Calculated properties

LaZrTiIr₂ (space group I4̄m2, no. 119) by DFT (r2SCAN) -> mean Bader charge (La) 1.48 e, mean Bader charge (Zr) 1.44 e, mean Bader charge (Ti) 1.32 e, mean Bader charge (Ir) -2.12 e
Cs3RhF7 (space group P4/mbm) by DFT (r2SCAN) -> electron density of states mass 9.5 m_e, effective density of conduction states at 300 K 7.4e+20 per cm³, distance to the next conduction band of its spin 0.00 eV, distance to the conduction bottom of the other spin 2.42 eV, hole density of states mass 17 m_e, effective density of valence states at 300 K 1.7e+21 per cm³